We ran DFT (PBEsol) on the (100) surface of cubic GeTe in Fm-3m (18.0 Å film) and found that its mean distance to the closest neighbouring atom is 2.791 Å, its slab thickness d between the centres of the outermost atoms is 14.87 Å and its minimum atomic pair distance r_min is 2.750 Å.
We ran DFT (PBEsol) on the (11-20) surface of Hg3STe2 in P3m1, no. 156 (8.9 Å film) and found that its mean distance to the closest neighbouring atom is 2.629 Å, its slab thickness d between the centres of the outermost atoms is 7.577 Å and its minimum atomic pair distance r_min is 2.473 Å.
We ran DFT (r2SCAN) on the (10-10) surface of HfCr2 in P63/mmc, no. 194 (13.0 Å film) and found that its mean distance to the closest neighbouring atom is 2.533 Å, its slab thickness d between the centres of the outermost atoms is 11.56 Å and its minimum atomic pair distance r_min is 2.221 Å.
When the (100) surface of ZrGeO4 in Cmmm, no. 65 (13.1 Å film) is calculated with DFT (PBEsol), the mean distance to the closest neighbouring atom is 1.910 Å, the slab thickness d between the centres of the outermost atoms is 12.68 Å and the minimum atomic pair distance r_min is 1.785 Å.
We ran rev-vdW-DF2 on a free-standing 2D crystal of TiMoTe4 in C2/m, no. 12 (2 layers) and found that its mean distance to the closest neighbouring atom is 2.751 Å, its vertical distance between the top and bottom atoms is 10.56 Å and its average spacing between neighboring layers is 6.935 Å.
We ran DFT (PBE) on the (110) surface of rocksalt ZrN (9.7 Å film) and found that its mean distance to the closest neighbouring atom is 2.219 Å, its slab thickness d between the centres of the outermost atoms is 7.958 Å and its minimum atomic pair distance r_min is 2.179 Å.
We ran PBE+D3(BJ) on a free-standing 2D crystal of AlNbAs2Br2 in Pm, no. 6 (1 layer) and found that its mean distance to the closest neighbouring atom is 2.529 Å, its vertical distance between the top and bottom atoms is 3.365 Å, its lattice parameter along the a axis is 3.581 Å and its b-axis length is 6.345 Å.
We ran DFT (PBE) on the (001) surface of MoGe in P213, no. 198 (7.5 Å film) and found that its mean distance to the closest neighbouring atom is 2.528 Å, its slab thickness d between the centres of the outermost atoms is 6.250 Å and its minimum atomic pair distance r_min is 2.482 Å.